Calculated properties

compound  space group  case  functional  remark  result  measured
(110)-oriented Sn₃Ru₁₂MgSc₈ surface  I4/mmm  -  r²SCAN  -  surface energy 2.0 J/m²  -
ScAgSe₂  R3̄m  -  r²SCAN  -  density 5.86 g/cm³; energy above competing phases 36 meV/atom; cohesive energy 4.23 eV/atom  ScAgSe2 (orthorhombic, AgErSe2 type, P212121): density = 5.33 g/cm³ (X-ray density)
CdBe5Se6  P21  -  HSE06  -  energy of formation -0.9 eV per atom  -
Cu3BO3  R-3c  (01-12) surface  r2SCAN+U  -  surface energy 0.4 J/m²  -
delafossite CoCuO₂  R3̄m  -  r2SCAN+U  -  bulk modulus 201 GPa  -
Hg₂Pd₅Ti  I4/mmm  -  r²SCAN  -  energy of formation -0.4 eV per atom  -
HgNiO2  R-3m  temperature: 300  r2SCAN+U  -  share of the heat-carrying phonons' scattering that is by four-phonon collisions at 300 K by the Boltzmann equation in r2SCAN+U 8.9 %; free path beyond which half of the heat is carried at 300 K by the Boltzmann equation in r2SCAN+U 62.4 nm; rise in the lattice thermal conductivity in r2SCAN+U at 300 K with one isotope of each element 2.4 %  -
Ba4YN3  R-3m  -  r²SCAN  -  energy of formation -0.8 eV per atom  -
ordered Ga₀.₂Al₀.₈As  R3m  temperature: 300  Boltzmann equation in r2SCAN  -  mean lattice thermal conductivity in r2SCAN at 300 K 44.4 W/(m K); lattice thermal conductivity in its worst direction at 300 K by the Boltzmann equation in r2SCAN 28.10 W/(m K); ratio of the best direction's lattice thermal conductivity to the worst's at 300 K by the Boltzmann equation in r2SCAN 1.87; mean width of the phonons, as a share of their frequency, at 300 K by the Boltzmann equation in r2SCAN 0.30 %; share of the lattice thermal conductivity that is tunnelling between modes at 300 K by the Boltzmann equation in r2SCAN 0.12 %  -
Bi₃PTe₂Br₂  R3m  -  rev-vdW-DF2  with spin-orbit coupling  energy above competing phases 58 meV/atom  -
BaScSb  P4/nmm  -  r2SCAN+rVV10  -  volume 33 Å³ per atom  -
Co₃Ni₂O₉  P1̄  -  r²SCAN  -  bulk modulus 223 GPa  -
Au₁₀CaK  Pmmm  -  r²SCAN  -  phonon-limited resistivity at 300 K along the best direction in r2SCAN 7.90 μΩ cm  -
YAlB4  Cmmm  (131) surface  r²SCAN  -  work function 4.0 eV  -
inverse perovskite AlSc₃C  -  -  r²SCAN  -  bulk modulus 106 GPa  -
TiVB4  P6/mmm  -  phonons alone in r2SCAN, at 300 K  -  mean free path of electrons at 300 K in r2SCAN 11.6 nm  -
RbSc2F7  Cmmm  -  r²SCAN  -  density 3.58 g/cm³; energy above competing phases -10 meV/atom; cohesive energy 5.56 eV/atom  -
Cs5RbIn2Bi2As2  C2/m  -  r2SCAN+rVV10  -  density 4.59 g/cm³; energy above competing phases 90 meV/atom; cohesive energy 2.28 eV/atom  -
IrReSi₃  Pbcn  -  r²SCAN  -  shear modulus 132 GPa; Young's modulus 334 GPa  -
WMn2  P63/mmc  -  r²SCAN  -  density 12.35 g/cm³; energy above competing phases 104 meV/atom; cohesive energy 4.70 eV/atom; states at Fermi level 0.68 per eV per atom  -
(001)-oriented Sr₂Te₇O₁₆ surface  C2  -  r²SCAN  -  surface energy 0.5 J/m²  -
Co₂NiSrO₆  Cmcm  temperature: 300  r2SCAN+U  -  lattice thermal conductivity along c at 300 K by the Boltzmann equation in r2SCAN+U 7.49 W/(m K)  -
TiIr2Be  Fm-3m  -  r²SCAN  -  density 14.13 g/cm³; energy above competing phases -43 meV/atom; cohesive energy 6.57 eV/atom; states at Fermi level 0.02 per eV per atom  -
Mg3Ta3Nb3O11  P3m1  -  r²SCAN  -  volume 12 Å³ per atom  -
CuAuSiTe3  Cc  -  r²SCAN  -  shear modulus 23 GPa; Young's modulus 60 GPa  -
VHf₆N₇  R3̄  -  r²SCAN  -  volume 11 Å³ per atom  -
BSb₃N  P3̄  -  r²SCAN  -  mean ε2 of the transitions between bands from 800 to 2500 nm 37.8; mean absorption of a small sphere in water from 700 to 1350 nm 3.2 μm² per μm³; mean absorption of a small sphere in water from 400 to 700 nm 9.8 μm² per μm³  -
thiospinel Hf₂CuS₄  -  -  r²SCAN  -  energy of formation -1.5 eV per atom  -
Ca3CdO  Pm-3m  -  PBEsol  -  density 3.67 g/cm³; energy above competing phases 24 meV/atom; states at Fermi level 0.58 per eV per atom  -
chalcopyrite BeSiAs₂  -  -  an optimally tuned hybrid with spin-orbit coupling  -  calculated band gap 1.7 eV  -
PtCdS₃  R3̄  -  r²SCAN  -  density 6.73 g/cm³; energy above competing phases 118 meV/atom; cohesive energy 3.60 eV/atom  -
HfNiSi  F-43m  (111) surface, no spin  r²SCAN  -  surface energy 2.3 J/m²  -